At the HSE06 ΔSCF on r2SCAN+rVV10 geometries level, an O atom (bonded to C and Ti, and to Hf of the surface; one of 2 alike) of intact adsorbed Ti(OiPr)4 on surface-hydroxylated m-HfO2(-111) (2.3 OH_t and 2.3 OH_br per nm²) (coverage 0.57 per nm²) (remark: its lab check passed, but had no case like this) shows a binding energy E_b of the oxygen 1s level with respect to the vacuum level of the surface without adsorbates (calibrated to one measured line) of 536.12 eV and an O 1s BE shift from the substrate signal of 0.92 eV.
According to PBEsol on HSE06 geometries, F on O's site next to Nb on Zr's site in monoclinic ZrO2 (P21/c) (charge +1, spin 1/2, on the O site with 3 Zr at a mean 2.09 Å, about C1 symmetry, nucleus: Zr with 7 O at 2.05 to 2.31 Å, 3.5 Å from the atom with the most spin) has a net spin within the atom's Voronoi cell of 0.008 electrons.
According to RPBE on r2SCAN+rVV10 geometries, a wurtzite Al0.67Sc0.33N(0001) thin-film capacitor with its top and bottom Pt(111) electrodes shorted together (8 cation planes thick, ordered alloy with zigzag chains of the rarer cation, fcc Pt strained to fit the film, abrupt single-domain model, with Hf in place of all the outermost cations at its top interface, polarized away from the top interface) (remark: not checked against measurements) has an electron barrier shift ΔΦ_e at the upper interface (nonstoichiometric minus stoichiometric) of 0.59 eV.
At the DD-r2SCAN level, oxygen replacing carbon complexed with nitrogen replacing carbon (O_C–N_C) in 4H-CSi (P63mc) (on the hexagonal site of C and the quasi-cubic site of C, net spin 1 μB at charge 0 and 0 μB at charge -1, in a metastable form at charge 0) (remark: one charge is never the lowest (negative U); it has rearranged away from the named sites; one vibration describes it poorly; from an extrapolated curve; such barriers missed their lab check, and real ones can be far lower) shows a classical electron capture barrier at charge 0 from the configuration coordinate diagram of 0.17 eV, an activation barrier for capture of an electron at charge 0, Marcus model of 0.01 eV and a Marcus barrier for hole capture in charge state -1 of 1.22 eV.
According to rev-vdW-DF2, the band of the umbrella of CH3 bonded to Ge (one mode per cell) at the reacting site after the step SiH3CH3(g) → SiH3* + CH3* (at the two atoms of one dimer (bare Ge and bare Ge)) on H/Si(001)-(2×1) (fully covered apart from the reacting sites) (2.4 nm² cell) (remark: not checked against measurements; the product may have lower forms) has an integrated IR absorption intensity per cell, polarised along the surface normal of 1.7 km/mol.
According to DD-r2SCAN, Ga on Zn's site next to interstitial O in InGaZnO4 (P2/m) (with its cations ordered, net spin 1 μB at charge 0 and 0 μB at charge -1) (remark: one charge is never the lowest (negative U); such values missed their lab check) has an E(q = 0, R_eq of q = -1) − E(q = 0, R_eq of q = 0) of 1.36 eV, an electron–phonon coupling strength (Huang–Rhys factor) in charge state 0, from the geometry of charge state -1 of 45, a ħΩ (charge 0, 0/-1 configuration coordinate) of 27 meV, an E(q = -1, R_eq of q = 0) − E(q = -1, R_eq of q = -1) of 1.88 eV, an electron–phonon coupling strength (Huang–Rhys factor) in charge state -1, from the geometry of charge state 0 of 60 and a ħΩ (charge -1, 0/-1 configuration coordinate) of 29 meV.
At the r2SCAN+rVV10 level, a Pt(001) top electrode / P4mm PbTiO3(001) / SrO-terminated SrRuO3(001) bottom electrode stack under short-circuit conditions (17 cation planes thick, ending in TiO2, cubic perovskite SrRuO3 and fcc Pt strained to fit the film, abrupt single-domain model, polarized away from the top interface, planes counted from the interface that the polarization points away from) (remark: not checked against measurements) shows a layer-resolved out-of-plane cation–anion polar shift (cation layer 13) of 0.26 Å, a layer-resolved out-of-plane cation–anion polar shift (cation layer 14) of 0.33 Å, a layer-resolved out-of-plane cation–anion polar shift (cation layer 15) of 0.25 Å, a layer-resolved out-of-plane cation–anion polar shift (cation layer 16) of 0.30 Å and a layer-resolved out-of-plane cation–anion polar shift (cation layer 17) of 0.19 Å.
At the r2SCAN on HSE06 geometries level, yttrium replacing aluminum complexed with calcium replacing aluminum (Y_Al–Ca_Al) in α-Al2O3 (charge 0, spin 1/2, about C1 symmetry, nucleus: Al with 6 O at 1.85 to 1.98 Å, 1.87 Å from the atom with the most spin) (remark: the isotropic part lacks core polarization) shows an a_iso(²⁷Al) of -14.7 MHz and an axial part b of the aluminum-27 hyperfine interaction (A∥ = A_iso + 2b) of 0.65 MHz.
At the r2SCAN+rVV10 on rev-vdW-DF2 geometries level, an ordered monolayer of the phosphonic acid C6H7O3P (R-PO(OH)2 → RPO3H* + H*, R = phenyl, H* on a surface anion) on clean β-Ga2O3(010) (1.46 molecules per nm², 1 per cell) (remark: not checked against measurements; the uncoated surface has a lower, rebuilt form; protons moved, so the layer isn't quite the equation's product) shows a ΔE_rxn per molecule (vs uncoated surface + gas, negative if favourable) of -4.97 eV.
At the RPBE//rev-vdW-DF2 level, the reaction Ru(acac)2(CO)2* → Ru(acac)2(CO)* + CO* on Al-terminated RuAl(100) precovered with 4.3 C2H5 per nm² (1.61 nm² cell, acac: acetylacetonate) (remark: it binds differently on the clean surface) shows a transition-state energy relative to that on the clean surface, both referenced to the gas phase of 4.85 eV.
At the TASK level, In vacancy close to the In0.5Ga0.5As(110)/Al2O3 interface (2.6 Å into the In0.5Ga0.5As from interface 2, the lower (110) face of In0.5Ga0.5As against Al2O3, at a site bonded to 4 As) (remark: one site in one model; a metastable level in HSE06; includes a wider rearrangement of the stack; the carrier is trapped on other atoms nearby; the defect moves or rebonds away from this site; not converged with the cell's size; a charge may be bound only by the small cell; an unsure charge correction; the same calculation in HSE06 missed its lab check) shows a thermodynamic charge transition level ε(-2/-3) referenced to the In0.5Ga0.5As valence band maximum of 0.57 eV.
According to LAK ΔSCF on r2SCAN geometries, a Ti atom (bonded to 1 H at 1.79 Å, 3 N at 2.06 to 2.12 Å and 1 O at 2.54 Å; bonded to the added H; in the electrode's outer plane that the polarization points away from) at interstitial H (1.8 Å into the orthorhombic Hf0.5Zr0.5O2 from the electrode's outer plane that the polarization points away from) in a stack of orthorhombic Hf0.5Zr0.5O2 between TiN(111) electrodes (remark: atoms' shifts narrowly missed their lab check; one small model of the interface; the stack's own moments are left out) has a Ti 2p3/2 core-electron binding energy (CEBE) from the Fermi level, with one-line calibration to experiment of 454.65 eV and a Ti 2p XPS chemical shift from the mean line of the electrode interior in the defect-free stack of -0.33 eV.
According to ωB97M(2) with measured sublimation enthalpies, the reaction Ni(iPr-dad)2(g) + 1/2 CH3OH(g) + 12 O2(g) → Ni(s) + 12 CO2(g) + 4 HCN(g) + 1/2 CO(g) + 15 H2(g) (iPr-dad: 1,4-diisopropyl-1,4-diazabutadiene) (remark: the same calculation in ωB97M-V missed its lab check) has a Δ_rH(298 K) of -41.77 eV.
At the HSE06 on r2SCAN geometries level, interstitial Zn at the core of the 30° Shockley partial dislocation with Ga core atoms in GaSb (F-43m) (Burgers vector 1/6⟨112⟩, line along ⟨110⟩, glide plane (111), core structure: glide set, with its core atoms paired along the line, one defect per 17.3 Å of line) (remark: not checked against measurements; an electronic state is unsure) shows a most stable charge state at the dislocation core with the Fermi level at mid-gap of 0.00 e, a most stable charge state in the bulk with the Fermi level at mid-gap of 0.00 e, a charge transition level ε(+2/0) at the dislocation core, relative to the bulk VBM of 0.23 eV and a bulk defect level (+2/0) above E_v of 0.02 eV.
At the LC-ωPBE-D3(BJ)/SMD//B3LYP-D4 level, the joint attack of HF and H3O⁺ in water cleaving the Si-O bond in Si(CH2Cl)(CH3)2-OSiH3, a cluster representing a silylated oxide or low-k film (3 further explicit waters, etchant at 1 mol/L, its parts already together, direct path with no adduct) (remark: this method missed its lab check) shows a free energy of the pre-reaction complex with respect to the isolated reactants at 25 °C of 31.2 kJ mol⁻¹, a G(TS) − G(separated reactants) for Si–F bond making, Si–O bond breaking and 3 H transfers at 25 °C of 85.9 kJ mol⁻¹ and a G_rel of the product complex (25 °C, reference: infinitely separated reactants) of 25.5 kJ mol⁻¹.
At the r2SCAN+rVV10 level, a shorted parallel-plate capacitor made of (0001)-oriented WZ Al0.67Sc0.33N and (111)-oriented, titanium-terminated TiN electrodes (8 cation planes thick, ordered alloy with zigzag chains of the rarer cation, rock-salt TiN strained to fit the film, abrupt single-domain model, polarized from bottom to top, with one added N atom in the layer of cation plane 6 from the bottom, one per 55 Å², neutral cell, planes counted from the interface that the polarization points away from) (remark: not checked against measurements; the electrode is strained by up to 5.6%) shows a band shift due to the defect at cation plane 1, relative to E_F of 0.04 eV, a band shift due to the defect at cation plane 2, relative to E_F of 0.20 eV, a band shift due to the defect at cation plane 3, relative to E_F of 0.37 eV, a band shift due to the defect at cation plane 4, relative to E_F of 0.52 eV, a band shift due to the defect at cation plane 5, relative to E_F of 0.56 eV and a band shift due to the defect at cation plane 6, relative to E_F of 0.64 eV.